Simulation summary

Formula; Space group; Theory; Remark; Formation energy per atom [eV/atom]
Hf3ScTi4P4; I4mm; DFT-LDA; doubtful: it includes the strain energy of another functional's geometry; -1.3
ordered SnS0.5Se1.5; Pmn2_1; PET-OMAD-S+D3(BJ) (machine-learned potential); -; -0.4